First-principles data

rhombohedral Cu-Au-Ag-In compound CuAu₂AgIn₂ (R3m); r2SCAN+rVV10 (remark: doubtful: it includes the strain energy of another functional's geometry); formation energy: 0.0 eV/atom
Au4CuBi4 (I-42m); r2SCAN; lattice constant a: 6.026 Å; lattice constant c: 11.96 Å; density: 12.90 g/cm³; mean distance to the nearest neighbour: 2.674 Å; shortest distance from Cu to its first shell of neighbours: 2.583 Å; longest distance from Cu to its first shell of neighbours: 2.787 Å
B1 potassium bromide, uniaxially strained by +1.5% along [111]; G0W0+BSE; binding energy of the lowest direct exciton: 0.813 eV; energy of the lowest bright exciton: 6.523 eV; refractive index at 589 nm with excitons: 1.666; vs measured: unstrained KBr (Fm-3m): exciton binding energy 0.7 eV (tightly bound (Frenkel) exciton), refractive index 1.537 (long-wavelength limit, n infinity)
rhombohedral Pb₇Se₃Te₄ (R-3m), uniaxially strained by +0.8% along [0001]; PBEsol; mean electron effective mass: 0.12 m_e